Within HSE06, the sodium palladium sulfide Na₄PdS₃ (space group #71) is found to have a calculated smallest direct gap of 2.14 eV.
the chromium niobium fluoride CrNbF₆ (space group #139) was studied in GGA-PBE, where its ΔH_f equals -2.70 eV atom⁻¹.
Zr3Al3C5 (space group R3m) was studied in r²SCAN, where its mass density equals 5.11 g/cm3, its formation energy ΔE_cp relative to the most competing phases equals 29 meV/atom, its E_coh per atom equals 6.65 eV atom⁻¹ and its electronic DOS g(E_F) equals 0.09 per eV per atom. In experiments on Zr3Al3C5 (P63/mmc), the density is 5.02 g/cm³ (ceramic).
π-dysprosium borate was studied in r2SCAN+rVV10, where its ΔH_f equals -3.46 eV atom⁻¹.
Within HSE06, BeF₄O₄P₂ (space group #82) is found to have a calculated smallest direct gap of 8.31 eV.
Within r²SCAN, the nickel tin sulfide Ni₂SnS₄ (space group #65) is found to have a mean atomic volume of 17.6 Å3/atom.
MnO₇SbSm₂ (space group #74) was studied in r2SCAN+U (remark: 4f moments left out; the magnetic order is undecided), where its net spin moment equals 0.00 μB/atom.
Cu₂GeK₂S₄ (space group #21) was studied in HSE06, where its mean atomic volume equals 21.9 Å3/atom.